DFT results

r²SCAN predicts that lead on the hafnium site in monoclinic HfO2 (charge 0, atom: Hf with 7 O at 2.04 to 2.25 Å, 3.5 Å from the defect) has a Hf Bader charge q (ground state) of 2.65 e and a shift in the QTAIM atomic charge of Hf from its value in the defect-free crystal of 0.00 e.

r²SCAN on r²SCAN+rVV10 geometries predicts that a Hf atom (in C6H16HfN2; bonded to 2 N, and to 2 O of the surface) of the adsorbed product of the step O-H* + O-Hf(NEtMe)3* → (O)2Hf(NEtMe)2* + HNEtMe (earlier: Hf(NEtMe)4 binds at O-H and loses NEtMe as HNEtMe) on (101) surface of α-cristobalite SiO2 with a single-silanol density of 4.9 nm⁻² (adsorbed at an areal density of 0.61/nm²) (remark: the product may have lower forms) has a ground-state q_Bader(Hf) of 2.46 e, a final-state partial charge on Hf from Bader analysis, including the charge of the core hole of 2.53 e and a core-hole-induced increase in the adsorbate's Bader electron count (overestimates CT) of 0.37.